First-principles data

crystal  symmetry  functional  remark  E_mix (ref. Ca4RuO6 and Zn4RuO6, both R-3c) [meV per atom]
rhombohedral CaZn3RuO6  R-3c  DFT-PBEsol  doubtful: the cell and its end members may not have kept one structure  64.67